DFT results

Within harmonic transition-state theory on RPBE//rev-vdW-DF2, the dissociation step cyclo[CH(SiCl)CHCHCHCH]_ads → Cp_ads + SiCl_ads on a tetragonal MoSi<sub>2</sub>(112) slab terminated by Si (remark: the surface itself rearranges; a lower minimum than the products' lies just after the saddle) is found to have a log10 of the reverse reaction rate per site in s⁻¹ at unit coverages and 300 °C of 7.7. Within HSE06, a pair made of the Hf vacancy and the O vacancy in hafnon (HfO<sub>4</sub>Si) (lowest formation energy configuration for each q) (remark: not checked against measurements) is found to have a (2-/3-) defect level above the top of the valence band of 4.79 eV, a ∂(ε(-2/-3) − E<sub>VBM</sub>)/∂P of -5 meV/GPa and a rate of change with pressure of E<sub>C</sub> − E<sub>T</sub> for the (-2/-3) level of 30 meV/GPa. gaseous TeO(OH)2 (name: dihydroxooxotellurium) was studied in ωB97M-V//ωB97X-D3(BJ), where its Te 5p AO contribution to the excess-electron MO (optimized anion) equals 59 %, its O 2p AO contribution to the excess-electron MO (optimized anion) equals 38 % and its root-mean-square radius of the excess electron's orbital at the optimized anion geometry equals 1.8 Å. Within LAK on r²SCAN geometries, an In atom (neighbours O at 2.14, 2.16, 2.18, 2.19, 2.27 and 2.28 Å; nearest metal Zn at 3.24 Å; 4.91 Å from the defect) at an O vacancy (charge +1; the missing O was bonded to 3 In; nearest metals In at 2.1 Å, In at 2.3 Å, In at 3.0 Å, Zn at 3.4 Å and Zn at 3.4 Å) in amorphous In-Ga-Zn oxide (In:Ga:Zn = 3:1:2) (remark: a learned potential made the glass; it may ionize in a larger cell; this form is never the stable one in HSE06) is found to have a s contribution to the local spin moment in the PAW sphere of 0.003 electrons, an atomic p spin population (PAW sphere) of 0.001 electrons and a d component of the site-projected spin magnetisation (PAW sphere) of 0.001 electrons. Within PBE0-D3(BJ)/SMD//B3LYP-D4 with 12 explicit outer waters, the formation of [MoOF<sub>6</sub>]²⁻ from [MoOF<sub>5</sub>(OH)]²⁻ and HF in aqueous solution with release of H<sub>2</sub>O (remark: not checked against measurements, and ωB97M-V/SMD's mean absolute error on binding constants is 1.8 log units) is found to have a log10 equilibrium constant (25 °C) of 4.0. Within ωB97M-V//ωB97X-D3(BJ), the gas-phase dissociative electron attachment e⁻ + MoO2MeCl → MoO2Cl⁻ + CH3 (remark: not checked against measurements; a ground state's spin is unsure) is found to have a thermochemical threshold at 0 K of 0.35 eV. An O atom (neighbours Zn at 1.90 Å (which has 4 O), Zn at 1.92 Å (4 O), Zn at 2.01 Å (4 O), Zn at 2.08 Å (3 O); 3.35 Å from the defect) at an O vacancy (charge +1; the missing O was bonded to 1 Ga and 2 Zn; nearest metals Zn at 1.7 Å, Ga at 1.9 Å, Zn at 2.5 Å, Zn at 3.4 Å and Zn at 3.4 Å) in a-GaZnO (Ga:Zn = 1:2) was studied in HSE06 on r²SCAN geometries (remark: a learned potential made the glass; this form is never the stable one in HSE06), where its s contribution to the local spin moment in the PAW sphere equals 0.003 electrons and its atomic p spin population (PAW sphere) equals 0.042 electrons. Within r²SCAN+rVV10, polar orthorhombic (Pca21) ZrO<sub>2</sub> with Sr on 6.25% of the cation sites and compensating vacancies on 3.12% of the O sites (zero pressure, one Zr<sub>30</sub>Sr<sub>2</sub>O<sub>62</sub> SQS) is found to have a cell volume divided by the number of cation sites of 34.42 Å³ and a mean anion polar displacement (fluorite reference) of 0.275 Å. Within r²SCAN with a full core hole, an O atom (neighbours In at 2.14 Å (which has 5 O), In at 2.19 Å (6 O), In at 2.23 Å (6 O), In at 2.26 Å (6 O); 2.36 Å from the defect) at an O vacancy (charge +2; the missing O was bonded to 2 In and 1 Ga; nearest metals In at 2.1 Å, Ga at 2.5 Å, In at 2.6 Å, In at 3.2 Å and In at 3.3 Å) in a-InGaO (In:Ga = 1:1) (broadened by 1 eV, energy scale aligned to the experimental peak of ZnO) (remark: not checked against measurements; a learned potential made the glass; includes a lasting rearrangement of the glass) is found to have a maximum cross-section σ<sub>max</sub> of the 1st of 3 O K-edge absorption peaks of 1.43 Mb, an oxygen K-edge photoabsorption cross section at peak 2 of 3 of 0.70 Mb and a photoabsorption cross-section σ at the 3rd of 3 O K-edge peaks of 0.60 Mb. A full inhibitor layer of (dimethylamino)trimethylsilane (bound by SiMe3(NMe2) + H* → SiC3H9* + C2H7N) on hydroxyl-covered hexagonal La<sub>2</sub>O<sub>3</sub>(0001) (OH coverage 10.0 nm⁻²) (1.20 nm² surface unit cell, packing density 2.5 molecules/nm²) was studied in ωB97M-V//r²SCAN+rVV10 (remark: r2SCAN+rVV10 missed its lab check on layers' densities and losses; the slab has a lower form; this layer may not form), where its total reaction energy of the layer divided by its number of molecules equals -1.21 eV and its energy change on re-adsorption of the most loosely bound inhibitor molecule equals -1.28 eV. Pd3Pb2Se2 (R-3m) (r2SCAN structure) was studied in LAK + Boltzmann transport with a constant mean free path (remark: not checked against measurements), where its transverse orbital magnetoresistance Δρ/ρ at Bλ = 100 T nm (averaged over three axes) equals 2.8 %, its transverse orbital magnetoresistance Δρ/ρ at Bλ = 1000 T nm (averaged over three axes) equals 92 %, its orbital magnetoresistance with field parallel to current (average of three axes, B times mean free path = 100 T nm) equals 1.2 % and its orbital magnetoresistance with field parallel to current (average of three axes, B times mean free path = 1000 T nm) equals 20 %. an isolated pair of neutral Na and Se atoms (lowest electronic state found, head-on collision, by centre-of-mass energy) was studied in scalar-relativistic MP2 (remark: not checked against measurements), where its distance of closest approach r<sub>0</sub> at E = 1 eV equals 1.844 Å, its distance of closest approach r<sub>0</sub> at E = 3 eV equals 1.710 Å, its distance of closest approach r<sub>0</sub> at E = 10 eV equals 1.461 Å, its distance of closest approach r<sub>0</sub> at E = 30 eV equals 1.170 Å, its distance of closest approach r<sub>0</sub> at E = 100 eV equals 0.890 Å and its distance of closest approach r<sub>0</sub> at E = 300 eV equals 0.676 Å. Within r²SCAN+rVV10, benzotriazole adsorbed on bare CoSi2(111), ending in a Si-Co-Si trilayer (adsorbed without dissociation, 0.91/nm²) is found to have a deformation energy of the surface of 0.39 eV, an adsorbate deformation energy of 0.11 eV, an interaction energy between the deformed adsorbate and the deformed surface of -2.03 eV and an E<sub>c</sub>^nl contribution to E<sub>ads</sub> of -0.42 eV. Within r²SCAN, (01-12) cleavage of rhombohedral Al<sub>2</sub>O<sub>3</sub> (R-3c, no. 167) (corundum phase, O termination on both faces, interlayer spacing 1.35 Å at the cleavage plane) is found to have a cohesive stress at a rigid separation of 1.05 Å of 23.7 GPa, a cohesive stress at a rigid separation of 1.4 Å of 14.2 GPa, a cohesive stress at a rigid separation of 1.9 Å of 6.41 GPa, a cohesive stress at a rigid separation of 2.6 Å of 2.13 GPa and a cohesive stress at a rigid separation of 3.6 Å of 0.44 GPa. A pair made of a S substitutional and a Si vacancy in diamond cubic Si (spin magnetic moments of 0 and 1 μB in charge states 0 and -1, respectively) was studied in HSE06 (remark: the spin is unsure), where its acceptor ionization energy (0/1-) equals 1.05 eV and its (0/1-) defect level below the bottom of the conduction band equals 0.09 eV. Methanethiol adsorbed on clean TiN(100) (cell footprint 1.16 nm²) was studied in rev-vdW-DF2//r²SCAN+rVV10 (remark: not checked against measurements), where its E<sub>ads</sub> of the molecule (negative = bound) equals -0.72 eV. Within PBE0-D3(BJ)//ωB97X-D3(BJ), the electron-impact fragmentation of Nb(OH)₄ gas into the positive ion Nb(OH)₃⁺ and the negative ion OH⁻ (remark: not checked against measurements) is found to have a thermochemical threshold at 0 K of 9.12 eV. Within B3LYP-D4/C-PCM, the aqueous cleavage of the Si-H bond of Si(OH)-H on an edge of a ten-atom cage cut from silicon and capped with H, as on a (100) face (a cluster model of silicon) by HF (3 additional explicit H₂O, etchant at 1 mol L⁻¹, associative reaction path) (remark: this method missed its lab check) is found to have a ΔG at 25 °C from the lower to the upper of the two points defining the ωB97M-V barrier of 80.5 kJ/mol. Within HSE06 ΔSCF on r²SCAN geometries, a Zn atom (neighbours O at 1.93, 2.00, 2.03 and 2.08 Å; nearest metal Zn at 2.78 Å; 2.78 Å from the defect) at interstitial H (charge +1; as a hydroxyl; nearest metals Zn at 2.3 Å, In at 2.5 Å, Zn at 2.7 Å, Zn at 2.7 Å and Zn at 2.8 Å) in a-InZnO (In:Zn = 1:3) (remark: not checked against measurements; a learned potential made the glass; includes a lasting rearrangement of the glass; without the cell's charged background, about 0.2 eV higher per unit of positive charge) is found to have an E<sub>B</sub>(Zn 2p) − ⟨E<sub>B</sub>(Zn 2p, defect-free film)⟩ of -0.12 eV. A C atom (bonded to H, C and N, and to Ru of the surface) of intact adsorbed pyridine on clean RuAl(110) (coverage = 1.00/nm2) was studied in r²SCAN+rVV10, where its C–H bond length equals 1.09 Å, its d_C-C equals 1.43 Å, its C–N bond length equals 1.44 Å, its C–Ru bond length to the surface equals 2.28 Å and its height along the surface normal, measured from the adsorbate-free slab's topmost heavy atom equals 1.9 Å. Within ωB97M-V/SMD//B3LYP-D4 with no outer waters, the conversion of [SiF<sub>4</sub>(H<sub>2</sub>O)<sub>2</sub>] (OC-6, S = 0) into [SiF<sub>4</sub>(H<sub>2</sub>O)] (TBPY-5, S = 0) under aqueous conditions (mass-balanced with liquid-phase water) (remark: not checked against measurements) is found to have a Gibbs energy change under standard-state conditions at 25 °C of 9.5 kJ/mol. the gas-phase dissociative ionization e⁻ + MoCp2Cl2 → MoCpCl2⁺ + Cp + 2 e⁻ was studied in B2GP-PLYP-D3(BJ)//ωB97X-D3(BJ) (remark: not checked against measurements), where its thermochemical threshold at 0 K equals 10.24 eV. Within HSE06, a C atom occupying a N lattice site in wurtzite AlN (charge +2, spin 1/2, about Cs symmetry, nucleus: Al with 3 N at 1.85 to 1.88 Å and 1 C at 1.95 Å, 1.95 Å from the atom with the most spin) (remark: this charge is never the stable one; the ground state is unsure) is found to have an e²qQ/h of ²⁷Al of 5.19 MHz, an asymmetry parameter η of 0.04, a Voronoi spin population of the atom of 0.006 electrons, an atomic s spin population ρ<sub>s</sub> (PAW sphere) of -0.002 electrons, a PAW-sphere p spin population of the atom of -0.004 electrons and a N<sub>d</sub>↑ − N<sub>d</sub>↓ in the atom's PAW sphere of 0.003 electrons. CHCHCHCHCC(ads) on β-Mo<sub>2</sub>N(001) (Mo/N-term.) was studied in rev-vdW-DF2 (remark: this method missed its lab check), where its formation energy relative to CH<sub>4</sub>(g) and H<sub>2</sub>(g) equals 5.51 eV.